Simulation summary

formula & symmetry & system & method & remark & result \\
\hline
amorphous mixed oxide of indium, gallium and zinc in the atomic proportions 1:4:1 & - & O atom (neighbours Ga at 1.83 Å (which has 4 O), Ga at 1.90 Å (4 O), Zn at 2.00 Å (4 O); 2.4 Å from the defect) at an O vacancy (charge +2; the missing O was bonded to 2 Ga and 1 Zn; nearest metals Ga at 2.3 Å, Zn at 2.4 Å, Ga at 2.6 Å, Ga at 3.5 Å and Ga at 3.6 Å), spectral broadening 1 eV, measured ZnO peak used as the energy calibration standard & r²SCAN with a full core hole & not checked against measurements; a learned potential made the glass & O K-edge absorption cross section at the 1st of 4 peaks 1.15 Mb; O K-edge absorption cross section at the 2nd of 4 peaks 0.88 Mb; absolute height of the 3rd of 4 oxygen K-edge absorption peaks 0.45 Mb; O K-edge NEXAFS peak height (absolute cross section, 4th of 4 peaks) 0.43 Mb \\
low quartz (silica) & - & complex formed by an interstitial H atom and Zr substituting for Si (H$_{i}$–Zr$_{Si}$), spin magnetic moments of 1 and 0 μB in charge states 0 and -1, respectively, metastable in charge state -1 & r2SCAN & one charge is never the lowest (negative U); one vibration describes it poorly; such values missed their lab check & HR factor, q = 0, starting at the q = -1 geometry 58; effective vibrational quantum ħΩ at charge 0 along the generalized coordinate Q between charge states 0 and -1 46 meV; HR factor, q = -1, starting at the q = 0 geometry 56; effective vibrational quantum ħΩ at charge -1 along the generalized coordinate Q between charge states 0 and -1 41 meV; full width at half maximum of the emission band at 0 K for hole capture at charge -1 0.52 eV \\
ordered Hf$_{0.5}$Zr$_{0.5}$O$_{2}$ & #7 & complex formed by an interstitial H atom and Sr substituting for Hf (H$_{i}$–Sr$_{Hf}$), polar orthorhombic phase, Hf and Zr in alternate (001) planes, charge 0, spin 1/2, about C1 symmetry, nucleus: Zr with 7 O at 2.02 to 2.31 Å, 2.1 Å from the atom with the most spin & HSE06 & this charge is never the stable one; the isotropic part is numerically unsure by about 3 MHz; the isotropic part lacks core polarization & isotropic ⁹¹Zr HFCC 15.6 MHz \\
single adatom of Ag at a step of type A (square microfacet) on Re(0001) & - & - & transition-state theory on RPBE with r²SCAN+rVV10's prefactor & the same calculation in r2SCAN+rVV10 missed its lab check on barriers & Γ$_{hop}$ per path on the terrace at 25 °C 4.6e+10 s⁻¹ \\
freestanding (100)-oriented Hf$_{0.5}$Zr$_{0.5}$O$_{2}$ thin film 6 cation layers thick, cut from the ferroelectric orthorhombic Pca2_1 phase & - & polar axis c, Hf and Zr in alternate planes, 1×2 cell, bare, doped with 1 Y for Hf and 1 interstitial H per 51 Å² cell, dopants in the middle layers & r²SCAN+rVV10 & not checked against measurements; the doped film is only metastable; its sign can depend on which middle layer the dopants took & change in the vacuum-level step ΔE$_{vac}$ due to doping (high-E$_{vac}$ minus low-E$_{vac}$ surface, labeled before doping) -0.33 eV \\
amorphous InGaO_x (In/Ga = 1/5) & - & Ga atom (bonded to 5 O; 3.99 Å from the defect) at an O vacancy holding two H (charge +2; as one H on metal and a hydroxyl; the missing O was bonded to 3 Ga; nearest metals Ga at 1.8 Å, Ga at 2.1 Å, Ga at 2.1 Å, Ga at 3.1 Å and Ga at 3.6 Å) & r2SCAN & not checked against measurements; a learned potential made the glass; without the cell's charged background, about 0.2 eV higher per unit of positive charge; with the core hole its sign may differ & initial-state Ga 1s core-level binding energy shift relative to the Ga average in the defect-free film 0.18 eV; Ga 1s binding energy shift in the initial-state approximation, relative to the same atom without the defect -0.07 eV \\
amorphous mixed oxide of indium, gallium and zinc in the atomic proportions 3:1:2 & - & O atom (of a hydroxyl; neighbours Zn at 1.92 Å (which has 4 O), Zn at 2.03 Å (5 O), Zn at 2.15 Å (4 O); H at 0.973 Å; 0.97 Å from the defect) at interstitial H (charge +1; as a hydroxyl; nearest metals Zn at 2.4 Å, Zn at 2.5 Å, Zn at 2.7 Å, Zn at 2.8 Å and Ga at 3.1 Å) & r²SCAN with half a core hole & such values missed their lab check; a learned potential made the glass & O K-edge absorption onset shift relative to the same atom without the defect 3.40 eV; O K-edge absorption centroid shift relative to the same atom without the defect 1.73 eV \\
rearranged form of amorphous HfO2 with F, then modified (added HF: 1.7 per nm²) & - & recoil ejection of H2O from the surface, surface-normal impulse toward the vacuum on all of H$_{2}$O, linked to the slab by 1 O–Hf bond, its O located 0.58 Å below the uppermost atom, 1.19 nm² cell at 0 K & RPBE on r²SCAN geometries & not checked against measurements; a learned potential made the glass & unrelaxed binding energy of H$_{2}$O (cost of removal as a neutral unit, all atoms fixed) 1.12 eV \\
Ti–O bond cleavage by HF in the titanium silicate cluster model Ti(OH)$_{3}$-OSi(OH)$_{3}$ in aqueous solution & - & 3 extra explicit H2O, [etchant] = 1 M, incoming ligand coordinates to the metal first & ωB97M-V/C-PCM//B3LYP-D4 & this method missed its lab check; includes the metal's uptake of water; the metal may hold too few waters; forms with a further bridge, which can be much lower, were left out & G(reactant complex) − G(separated reactants) at 25 °C -9.8 kJ/mol; G$_{rel}$ of the 1st TS (forming Ti–F bond, 25 °C, zero at separated reactants) 1.3 kJ/mol; Gibbs free energy at 25 °C of intermediate Int1 (after the metal binds a new ligand other than water, before bond cleavage) referenced to the infinitely separated reactants -50.3 kJ/mol; G$_{rel}$ of intermediate 2 after coordination of a new non-water ligand to the metal and before bond cleavage (25 °C, reference: separated reactants) -9.5 kJ/mol; ΔG‡ for Ti-O bond cleavage via TS3 measured from the separated reactants at 25 °C 2.9 kJ/mol \\
O_i in a-In-Ga-O (In:Ga = 1:1) & - & at a site where it rests at charge 0 as a peroxide ion, with O bonded to Ga at 1.89 Å, In at 2.21 Å, and O bonded to In at 2.15 Å, Ga at 2.27 Å, In at 2.37 Å & HSE06 (relaxed in HSE06) & a learned potential made the glass; not checked against measurements, and a related check on crystals missed; one site in one model & U_eff -0.10 eV \\
c-indium oxide & - & complex formed by an O vacancy and Mg substituting for In (V$_{O}$–Mg$_{In}$), at the In site with 6 O neighbors (average distance 2.19 Å), spin moment 1 μB in the +2 charge state and 0 μB in the +1 charge state, with the +1 charge state in a metastable structure & HISS & the host itself traps this carrier about as well; this method missed its lab check & transition level ε(+2/+1) measured from the VBM 0.66 eV; transition level ε(+2/+1) measured down from the CBM 2.89 eV \\
4H-silicon carbide & - & Mo substituting for Si (Mo$_{Si}$), 4H polytype, charge -1, spin 3/2, on the quasi-cubic site of Si, about Cs symmetry, nucleus: Si with 4 C at 1.85 to 1.89 Å, 3.11 Å from the atom with the most spin, mean of 2 alike & r²SCAN on HSE06 geometries & - & spin density integrated over the atom's Voronoi cell 0.032 electrons \\
the reaction CH3* → CH2* + H* on Si-terminated NbSi2(10-12) precovered with 7.8 CH3 per nm² & - & 1.53 nm² cell & rev-vdW-DF2 & the surface itself rearranges; the layer rearranges into a higher form than its reference, and a lower one may exist; may include a further rebuilding of the surface & C-H separation at the saddle point for the dissociating bond 1.63 angstrom; ν‡ (magnitude of the imaginary frequency, fixed slab) 1008 cm-1; Q$_{ads}$^TS (Bader, net) -1.11 e; change in forward activation energy on including zero-point energy -0.14 eV \\
RuSi & Pm-3m & dissolved Hf, rich limits set by the pure elements or spontaneous vacancies, ignoring other compounds & r2SCAN & this method missed its lab check & equilibrium activation energy for diffusion by the Si vacancy mechanism, relative to its most stable site (Ru-rich limit) 3.98 eV; activation energy for Si-vacancy-mediated diffusion at equilibrium under Si-rich conditions, referenced to the most stable site 4.25 eV \\
MoBr$_{2}$(ads) on the mixed Mo–Si termination of tetragonal MoSi$_{2}$(110) & - & - & rev-vdW-DF2 & this method missed its lab check & formation energy relative to Mo(s), HBr(g) and H$_{2}$(g) -2.57 eV \\
aluminum nitride & - & complex formed by Mg substituting for Al and Mg substituting for Al (Mg$_{Al}$–Mg$_{Al}$), charge 0, spin 1, about Cs symmetry, nucleus: Al with 4 N at 1.86 to 1.90 Å, 1.87 Å from the atom with the most spin, mean of 2 alike & DD-PBE0 on HSE06 geometries & - & ²⁷Al quadrupolar coupling constant 4.57 MHz; spin density integrated over the atom's Voronoi cell -0.004 electrons \\
TaN & P-6m2 & Hf migration by the vacancy mechanism, on Ta's site, paired with a vacancy of Ta & r2SCAN & not checked against measurements & impurity–vacancy binding energy (positive if attractive) 0.33 eV \\
(10$\bar{1}$4) surface of CoCl$_{2}$ with one extra CoCl$_{2}$ unit & - & reaction CoH* + Cl* → CoHCl(g) at the added Co atom (originally bonded to 4 Cl), surface area of 1.49 nm² per cell & rev-vdW-DF2//r²SCAN+rVV10 & not checked against measurements; a structure isn't fully relaxed; its electronic state is in doubt & E$_{des}$(etch product) 2.11 eV \\
wurtzite Al$_{0.75}$Y$_{0.25}$N(0001) sandwiched between short-circuited Hf(0001) electrodes & - & 8 cation planes thick, ordered alloy with zigzag chains of the rarer cation, hcp Hf strained to fit the film, single domain, at the interface that the polarization points toward & r²SCAN+rVV10 & not checked against measurements; the electrode is strained by up to 5.0%; an interface reacted & interfacial Y–Hf contact density (Y in the film, Hf in the electrode) 8.1 per nm²; min. contact length (film Y to electrode Hf) 3.30 angstrom; mean interfacial bond length between film Y and electrode Hf 3.30 angstrom \\
tetragonal strontium titanate & - & Ag substituting for Ti (Ag$_{Ti}$), net charge -2, spin state S = 1/2, defect symmetry ~Ci & HSE06 & some of the distortion may be the host's own & total spin population on the Ag atoms 0.56 electrons; total spin population on the O atoms 0.39 electrons; total spin population on the Sr atoms -0.01 electrons; total spin population on the Ti atoms 0.06 electrons \\
the gas-phase reaction MoCp2 + Si(OH)(NH2)3 → MoH(OSi(NH2)3)Cp2 & - & second reactant: a molecular model of a silanol on nitride; surface modeled: silicon nitride & transition-state theory with Eckart tunneling on r²SCAN-D4//ωB97X-D3(BJ) & not checked against measurements; needs a change of spin, so may be far slower; another path, which needs no crossing of spins, may set the rate & log10 k (k in cm³ molecule⁻¹ s⁻¹, 100 °C, singlet path, high-pressure limit) -19.0; log10 k (k in cm³ molecule⁻¹ s⁻¹, 200 °C, singlet path, high-pressure limit) -18.5; log10 k (k in cm³ molecule⁻¹ s⁻¹, 300 °C, singlet path, high-pressure limit) -18.1; log10 k (k in cm³ molecule⁻¹ s⁻¹, 400 °C, singlet path, high-pressure limit) -17.8 \\
rutile (titanium dioxide) & - & Tc substituting for Ti (Tc$_{Ti}$), charge -1, spin 1, about D2h symmetry, nucleus: O with 3 Ti at 1.93 to 1.99 Å, 5.39 Å from the atom with the most spin, mean of 4 alike & HSE06 & the sign means little, as η is near 1 & ¹⁷O C$_{Q}$ 1.66 MHz; quadrupole asymmetry parameter 0.91 \\
reaction Rh(EtCp)(cod)* → Rh(EtCp)* + cod* on Rh(111) precovered with 5.7 NH per nm² & - & 1.57 nm² cell, cod: 1,5-cyclooctadiene & optB88-vdW//rev-vdW-DF2 & the same calculation in rev-vdW-DF2 missed its lab check on clean surfaces' barriers; the barrier may be too high, as the path starts above the reactants' lowest state; DFT didn't follow the whole path; it binds differently on the clean surface; the clean surface's value is doubtful & change in transition-state energy from the clean surface, with both energies relative to the gas 1.45 eV \\
HfSiO4 & I41/amd & P on Si's site next to P on Si's site, in its lowest form at each charge & DD-r²SCAN & the pair may not be bound; not checked against measurements & lowest eigenvalue of the elastic dipole tensor in charge state -2, with the Fermi level at the VBM (positive for lattice expansion) 4.2 eV; middle eigenvalue of the elastic dipole tensor, charge state -2, E$_{F}$ at the valence band maximum (positive for lattice expansion) 16.7 eV; P$_{1}$ in the -2 charge state for E$_{F}$ = E$_{v}$ (elastic dipole principal values ordered P$_{1}$ ≥ P$_{2}$ ≥ P$_{3}$, positive for dilatation of the crystal) 18.1 eV \\